First-principles data

crystal, symmetry, method, avg. distance from La to its 7 NNs [Å], avg. distance from Lu to its 7 NNs [Å]
LaLu2YO6, Pm, PBEsol, 2.472, 2.359